the gas-phase dissociative electron attachment e⁻ + tBu → CMe2 + CH3⁻, parent molecule: tert-butyl radical; B2GP-PLYP-D3(BJ)//ωB97X-D3(BJ) (remark: not checked against measurements; a ground state's spin is unsure); thermochemical reaction threshold ΔE(0 K): 4.08 eV
SiH3CH3 adsorbed on Si/Ti-terminated Ti5Si3(0001); r2SCAN+rVV10//rev-vdW-DF2 (remark: the same calculation in rev-vdW-DF2 missed its lab check; run without spin, with rev-vdW-DF2's change with spin added; the program warned about an electronic state); binding energy to the surface (negative if bound): -2.66 eV; energy of formation from CH₄(g), SiH₄(g) and H₂(g): -2.40 eV
NH₃ adsorbed on the Ru (101̄5) facet; rev-vdW-DF2; vibrational zero-point energy change accompanying adsorption: 0.1 eV; net charge of the adsorbed species by Bader analysis: 0.14 e; ΔWF on adsorption, 1.35 nm² per adsorbate: -0.61 eV; top harmonic vibrational frequency of the adsorbed species: 3440 cm-1
reaction WH2Cp2* → WHCp2* + H* on W(110); rev-vdW-DF2 (remark: the barrier may be far too high, as the path may not begin at the reactant's lowest pose; it probably has a faster way to split); transition-state W–H bond length for the bond being broken: 2.19 angstrom; magnitude of the imaginary vibrational wavenumber at the saddle point, slab kept rigid: 594 cm-1; total net Bader charge of the adsorbed species in the TS geometry: -1.71 e; E_ZPE(TS) − E_ZPE(IS): -0.11 eV
dried amorphous SiO2, with strained, exposed Si and 1.4 free OH per nm², C atom (in C2H6N; bonded to 3 H and N; one of 2 alike) of reacted Ta(NMe2)5 (split into C8H24N4Ta (on O) and C2H6N (on Si)), coverage 0.69 per nm²; r2SCAN on r2SCAN+rVV10 geometries (remark: one small patch, and a learned potential made the glass; the surface is metastable, as it has a lower form; other products may be lower); ground-state partial charge on C from Bader analysis: 0.42 e; QTAIM charge of C in the presence of the core hole, including the hole's charge: -0.75 e; change in adsorbate Bader electron population from the ground state to the core-hole state (overestimates electron transfer): 0.09; spread of the C 1s initial-state shifts across like atoms (highest minus lowest): 0.13 eV
F-43m phase of SiGe with Tl-for-Ge substitution at 6.25% of the Ge positions (doping level 1.5×10²¹ cm⁻³), ordered alloy supercell, periodic charge-neutral doping, pristine r2SCAN lattice constants, SOC not included; HSE06 on r2SCAN geometries (remark: not checked against measurements); energy of the VBM above the Fermi level for the undoped host at the same hole concentration, assuming rigid bands: 0.446 eV; rigid-band density of states at the Fermi level of the undoped host at the same hole concentration: 5.4e+21 per eV per cm³
amorphous In-Ga oxide (In:Ga = 1:5), metal with the most spin at an O vacancy (charge +1); r2SCAN (remark: not checked against measurements; a learned potential made the glass; this method's Ga and In couplings were 30 to 70% too small in two measured radicals; the isotropic part lacks core polarization; such forms are almost never the stable ones; some sites may ionize in a larger cell); isotropic ¹¹⁵In hyperfine coupling (mean over 4 sites where that is In): 2930 MHz; isotropic hyperfine coupling constant (hfcc) of indium-115, minimum for the 4 sites in which that atom is indium: 2028 MHz; Fermi-contact term of the ¹¹⁵In hyperfine interaction (highest value among 4 sites where that atom is In): 3815 MHz; scatter (1σ) of the isotropic ¹¹⁵In hyperfine coupling (over 4 sites where that is In): 735 MHz
pristine TiN(100), TiCl4 adsorbed on a full inhibitor layer of butanethiol (bound by BuSH → C4H9S* + ½ H2; 5.6 per nm²), 1.78 nm² slab cell, gas phase at 10 Pa; transition-state theory on optB88-vdW//r2SCAN+rVV10 (remark: not checked against measurements; the reference layer relaxed to a lower form; with estimated vibrations); log10 of the fractional coverage of physisorbed or chemisorbed intact molecules in equilibrium with the gas at 250 °C, not counting reactions: -8.4
clean Si(001)-(2×1) surface, ε_xx = ε_yy = +3.0%, reaction GeH4(g) → GeH3* + H* (dissociative adsorption) at the two atoms of one dimer (bare Si and bare Si), 2.51 nm² simulation cell; RPBE//r2SCAN+rVV10 (remark: r2SCAN+rVV10 missed its lab check on barriers); energy barrier measured from the adsorbed state: 0.15 eV; ΔE‡ measured from the infinitely separated reactants: 0.22 eV; reverse barrier: 2.07 eV; E_a,overall (largest energy increase from any state to a later one): 0.22 eV
amorphous In-Zn oxide (In:Zn = 1:1), O atom (bonded to 2 In and 1 Zn; 2.86 Å from the defect) at an O vacancy (charge 0; the missing O was bonded to 2 In and 1 Zn; nearest metals In at 1.7 Å, Zn at 2.0 Å, In at 2.2 Å, In at 3.1 Å and Zn at 3.8 Å); r2SCAN (remark: not checked against measurements; a learned potential made the glass; with the core hole its sign may differ); O 1s BE shift (initial state only) vs. mean O BE of the defect-free film: -0.20 eV; initial-state O 1s core-level shift (CLS) from the same atom's binding energy in the pristine structure: 0.12 eV
the gas-phase ligand exchange Pt(MeCp)(CH3)3 + SiH2I2 → Pt(MeCp)(CH3)2I + SiH2ICH3; ωB97X-D3(BJ); new Pt–I bond length in the first product: 2.59 angstrom; Mayer bond order of the first product's new platinum–iodine bond: 0.82; q_Hirshfeld(Pt) in product 1: 0.45 e
low-density a-InGaZnO₄ model with ρ = 5.24 g·cm⁻³, In atom (neighbours O at 2.05, 2.07, 2.17, 2.19, 2.34 and 2.42 Å; nearest metal Zn at 3.02 Å), pristine structure from quench run 5; r2SCAN (remark: not checked against measurements; a learned potential made the glass); In 1s BE shift (initial state only) vs. mean In BE of the defect-free film: 0.17 eV
adlayer of RhCp on Rh(111), periodic surface cell of 1.01 square nanometres; rev-vdW-DF2; Φ at 4.0 adsorbates per nm²: 3.70 eV; Δq_Bader per adsorbate (mean, negative for electron gain) at 4.0 nm⁻²: 0.06 e
anatase TiO2 with 1 Sc for Ti and 1 interstitial Li in 8 formula units, lowest arrangement found, stress-free, space group P1; r2SCAN+rVV10 (remark: not checked against measurements); mean distance between titanium and its coordinating neighbours: 1.949 angstrom; ECN of Ti: 5.9; mean distance between scandium and its coordinating neighbours: 2.065 angstrom; ECN of Sc: 5.9; mean distance between lithium and its coordinating neighbours: 1.958 angstrom; ECN of Li: 4.7
a-C:H with a hydrogen content of 36 at.% (simulation cell C₉₆H₅₄), one triplet O2 molecule, site: one cell's bottleneck, ring: 23 C, center to nearest atom of undisturbed glass: 1.54 Å, shortest contact: O–H 2.02 Å; transition-state theory on r2SCAN+rVV10 (remark: not checked against measurements; the glass is a bond-switching model; the search can miss sites where the gas takes an electron or reacts; may hold only below about 10^5 Pa; the top is approximate, as no saddle converged; uncertain by an order of magnitude or more; a real film may be far more permeable); cell-specific log10 permeability (mol/(m s Pa), dilute gas, T = 25 °C): -37.4
the gas-phase dissociation Ir(MeCp)(CO)2 → Ir(MeCp)(CO) + CO; PBE0-D3(BJ)//ωB97X-D3(BJ) (remark: not checked against measurements; a ground state's spin is unsure); 0 K bond dissociation energy: 3.08 eV